First-principles data

DFT (r2SCAN) run on Ca1 Mg1 O6 Ti2 (R3) finished: shear modulus (Hill average) = 79.32 GPa, Young's modulus (Hill average) = 204.2 GPa, highest zone-centre vibration of the computed cell = 745.2 cm⁻¹, energy of mixing from MgTiO3 and CaTiO3 in the R-3 structure = 9.479 meV/atom, Poisson's ratio (Hill average) = 0.287, longitudinal speed of sound in a polycrystal = 8.330 km/s
PET-OMAD-S (machine-learned potential) run on Mg2Zn3Al (R-3m) finished: shear modulus (Hill average) = 25.51 GPa, Young's modulus (Hill average) = 67.90 GPa, elastic constant C11 = 104.4 GPa, elastic constant C12 = 50.77 GPa, elastic constant C13 = 44.64 GPa, elastic constant C33 = 114.2 GPa
PET-OMAD-S+D3(BJ) (machine-learned potential) run on As3 Cs1 Mg2 Zn2 (Pmmm) finished: shear modulus (Hill average) = 24.51 GPa, Young's modulus (Hill average) = 60.50 GPa, Poisson's ratio (Hill average) = 0.234, longitudinal speed of sound in a polycrystal = 3.796 km/s, transverse speed of sound in a polycrystal = 2.236 km/s, elastic Debye temperature = 260.4 K
DFT (r2SCAN) run on Ag2Se (silver selenide) (Pnma) finished: shear modulus (Hill average) = 15.52 GPa, Young's modulus (Hill average) = 43.12 GPa, energy relative to the P212121 structure = 9.60 meV/atom, Poisson's ratio (Hill average) = 0.389, longitudinal speed of sound in a polycrystal = 3.266 km/s, transverse speed of sound in a polycrystal = 1.393 km/s
DFT (PBEsol) run on Al2 Bi1 Sb1 (I-42d) finished: shear modulus (Hill average) = 25.79 GPa, Young's modulus (Hill average) = 65.68 GPa, elastic constant C11 = 71.88 GPa, elastic constant C12 = 36.40 GPa, elastic constant C13 = 36.61 GPa
PET-OMAD-S (machine-learned potential) run on Ga1 Mg1 O4 Y1 (Imma) finished: shear modulus (Hill average) = 74.65 GPa, Young's modulus (Hill average) = 192.3 GPa, Poisson's ratio (Hill average) = 0.288, longitudinal speed of sound in a polycrystal = 7.169 km/s, transverse speed of sound in a polycrystal = 3.910 km/s, elastic Debye temperature = 567.2 K
Stillinger-Weber (force field) run on Cd5 S5 Se1 Zn1 (P3m1) finished: shear modulus (Hill average) = 40.54 GPa, Young's modulus (Hill average) = 100.3 GPa, elastic constant C11 = 120.0 GPa, elastic constant C12 = 37.10 GPa, elastic constant C13 = 33.11 GPa, elastic constant C33 = 124.7 GPa
PET-OMat-S (machine-learned potential) run on Pt9Al2Ga (P-3m1) finished: shear modulus (Hill average) = 76.66 GPa, Young's modulus (Hill average) = 205.4 GPa, highest zone-centre vibration of the computed cell = 238.1 cm⁻¹, energy of mixing from Pt3Al and Pt3Ga in the Pm-3m structure = -0.928 meV/atom, Poisson's ratio (Hill average) = 0.340, longitudinal speed of sound in a polycrystal = 4.283 km/s
PET-OMat-S (machine-learned potential) run on Ga4 Mg1 Pt2 Sr1 (Amm2) finished: shear modulus (Hill average) = 26.63 GPa, Young's modulus (Hill average) = 69.99 GPa, Poisson's ratio (Hill average) = 0.314, longitudinal speed of sound in a polycrystal = 3.443 km/s, transverse speed of sound in a polycrystal = 1.792 km/s, elastic Debye temperature = 221.6 K
GFN1-xTB (tight binding) run on As1 In3 P2 (C222) finished: shear modulus (Hill average) = 21.25 GPa, Young's modulus (Hill average) = 57.25 GPa, highest zone-centre vibration of the computed cell = 337.3 cm⁻¹, Poisson's ratio (Hill average) = 0.347, Vickers hardness (empirical estimate) = 3.209 GPa, longitudinal speed of sound in a polycrystal = 4.291 km/s
DFT (PBEsol) run on Be4 O3 Se1 (P-43m) finished: shear modulus (Hill average) = 101.9 GPa, Young's modulus (Hill average) = 250.4 GPa, highest zone-centre vibration of the computed cell = 936.5 cm⁻¹, energy of mixing from BeSe and BeO in the F-43m structure = 417.6 meV/atom, Poisson's ratio (Hill average) = 0.229, longitudinal speed of sound in a polycrystal = 8.835 km/s
DFT (PBEsol) run on Pb2 Sn1 Sr1 Te4 (P2/m) finished: shear modulus (Hill average) = 23.54 GPa, Young's modulus (Hill average) = 59.62 GPa, Poisson's ratio (Hill average) = 0.267, longitudinal speed of sound in a polycrystal = 3.258 km/s, transverse speed of sound in a polycrystal = 1.838 km/s
DFT (PBEsol) run on Ba2RhTaO6 (Fm-3m) finished: shear modulus (Hill average) = 99.83 GPa, Young's modulus (Hill average) = 253.5 GPa, elastic constant C11 = 360.5 GPa, elastic constant C12 = 95.03 GPa, elastic constant C44 = 82.40 GPa
PET-OMAD-S (machine-learned potential) run on Hg3S2Te (R3m) finished: shear modulus (Hill average) = 11.82 GPa, Young's modulus (Hill average) = 32.82 GPa, elastic constant C11 = 63.78 GPa, elastic constant C12 = 41.29 GPa, elastic constant C13 = 37.88 GPa, elastic constant C33 = 83.94 GPa
SevenNet-l3i5 (machine-learned potential) run on ScNbO4 (C2/m) finished: shear modulus (Hill average) = 47.32 GPa, Young's modulus (Hill average) = 128.4 GPa, Poisson's ratio (Hill average) = 0.356, longitudinal speed of sound in a polycrystal = 7.339 km/s, transverse speed of sound in a polycrystal = 3.468 km/s, elastic Debye temperature = 479.8 K
GFN1-xTB (tight binding) run on Al2 As4 B1 Ga1 (Pmm2) finished: shear modulus (Hill average) = 36.28 GPa, Young's modulus (Hill average) = 93.99 GPa, Poisson's ratio (Hill average) = 0.295, Vickers hardness (empirical estimate) = 5.479 GPa, longitudinal speed of sound in a polycrystal = 5.232 km/s, transverse speed of sound in a polycrystal = 2.820 km/s